First-principles data

Formula; Case; Method; Remark; Result
Q³ α-cristobalite SiO2(101) surface (4.9 SiOH nm⁻²); band of the bend of OH bonded to In and Si (one mode per cell) at the reacting site before the step In-O-H* + HfCl4 → In-O-HfCl3* + HCl (earlier: InMe3 binds at O-H and loses Me as CH4, then H2O replaces the grafted group's Me with OH, releasing CH4 (twice)), 1.6 nm² surface cell; PBEsol; "not checked against measurements; rough, from few k-points"; total in-plane IR intensity per cell (both components added) 120 km/mol
hydroxylated (-111)-oriented monoclinic HfO2 surface with 2.3 × 10¹⁴ terminal and 2.3 × 10¹⁴ bridging OH per cm²; band of the antisymmetric C-H stretch of CH3 bonded to C (2 modes per cell) at the reacting site after the step O-H* + Si(nPr)Cl3 → O-Si(nPr)Cl2* + HCl, 1.3 nm² surface cell; r²SCAN+rVV10; "not checked against measurements; the product may have lower forms"; out-of-plane IR intensity per cell 1.2 km/mol
amorphous InGaZnO4 with 6.9 OH/nm²; "band of the bend of OH bonded to two Zn (the higher in wavenumber of 2 such; one mode per cell) at the reacting site after the step O-H* + HfCl4 → O-HfCl3* + HCl, 1.2 nm² surface cell"; rev-vdW-DF2; "not checked against measurements; one small patch, and a learned potential made the glass; the product may have lower forms"; out-of-plane IR intensity per cell 1.0 km/mol
β-Si3N4(0001) (OH: 6.0 nm⁻², NH: 6.0 nm⁻²); band of the O-H stretch of hydrogen-bonded OH bonded to Si (one mode per cell) at the reacting site after the step O-H* + SiMe3(NMe2) → O-SiMe3* + HNMe2, 1.5 nm² surface cell; PBEsol; "not checked against measurements; the product may have lower forms"; out-of-plane IR intensity per cell 7.7 km/mol
clean Ru(0001) surface; "band of the antisymmetric C-H stretch of CH2 bonded to C and Zn (mixed with the antisymmetric C-H stretch of CH3 bonded to C; one mode per cell) at the reacting site after the step ZnEt2 → ZnEt* + Et*, 1.0 nm² surface cell"; rev-vdW-DF2; "not checked against measurements; the product may have lower forms"; out-of-plane IR intensity per cell 0.1 km/mol
bare silicon (001) surface with a 2×1 reconstruction; band of the bend of SiH bonded to Ge and two Si (2 modes per cell) at the reacting site after the step Ge2H6(g) → Ge2H5* + H* (at the two atoms of one dimer (bare Si and bare Ge)), 2.4 nm² surface cell; r²SCAN+rVV10; "not checked against measurements; the product may have lower forms"; out-of-plane IR intensity per cell 0.1 km/mol
hydroxylated α-Al2O3(0001), with 15.3 bridging OH per nm²; "band of the rock of CH3 bonded to Si (mixed with the bend of OH bonded to two Al; the highest in wavenumber of 3 such; 3 modes per cell) at the reacting site before the step O-SiMe3* + TiCl4 → O-TiCl3* + SiMe3Cl (earlier: SiMe3(NMe2) binds at O-H and loses NMe2 as HNMe2), 1.4 nm² cell"; r²SCAN+rVV10; not checked against measurements; out-of-plane IR intensity per cell 20 km/mol